Calculated properties

According to r2SCAN shifted to the HSE06 gap, zircon-type PaSiO4 has a theoretical onset above band gap of 0.60 eV, an onset of direct absorption at 10 per μm of 6.75 eV, a direct absorption at 589 nm of 0.00 per μm and an efficiency of an ideal solar cell 0.5 μm thick by direct absorption of 3.7 %.

According to r2SCAN shifted to the HSE06 gap, CsRbRuF6 (space group P312) has a theoretical onset above band gap of 3.56 eV, an onset of direct absorption at 10 per μm of 6.41 eV, a direct absorption at 589 nm of 0.00 per μm and an efficiency of an ideal solar cell 0.5 μm thick by direct absorption of 1.1 %.

At the r2SCAN+U shifted to the HSE06 gap level, CdNiSnO4 (space group Imma) shows a theoretical onset above band gap of 1.21 eV, an onset of direct absorption at 10 per μm of 3.95 eV, a direct absorption at 589 nm of 0.00 per μm and an efficiency of an ideal solar cell 0.5 μm thick by direct absorption of 3.3 %.

According to r2SCAN shifted to the HSE06 gap, Cu4CoGe2S7 (space group No. 5) has a theoretical onset above band gap of 0.11 eV, an onset of direct absorption at 10 per μm of 2.06 eV, a direct absorption at 589 nm of 17 per μm and an efficiency of an ideal solar cell 0.5 μm thick by direct absorption of 25.6 %.